First-principles data

With DFT (r2SCAN), we obtain for LaCoN3 (P-1, triclinic) an electron m* at 27° relative to [10−1] of 0.32 m₀, an electron m* at 16° relative to [1−11] of 1.1 m₀ and an effective mass of electrons at an angle of 11° to the crystallographic b axis of 1.7 m₀. Calculations on Li3Co(CO3)(PO4) (P2_1/m, monoclinic) with r²SCAN+U yield a m_h* at 21° from [10−1] of 30 m₀.